## Sr<sub>2</sub>Ca<sub>3</sub>Sb<sub>4</sub> (strontium calcium antimonide) (P2<sub>1</sub>/c, No. 14), hole carriers
r²SCAN+SOC results
remark: The undoped crystal's own electrons and holes change the coefficient by 10 μV/K or more up to 10¹⁸ per cm³ at 300 K, up to 10²⁰ at 600 K and up to 10²⁰ at 900 K, and the second set's often at heavier doping and lower temperature too. Those values, of which some even have their sign reversed, hang on the gap, and on giving electrons and holes the same relaxation time. r2SCAN usually makes a gap too narrow. HSE06 gives these bands a gap of 0.52 eV
peak relaxation-time-normalized power factor at 300 K with S at least 100 μV K⁻¹ in absolute value: 8.6 ×10¹⁰ W/(m K² s)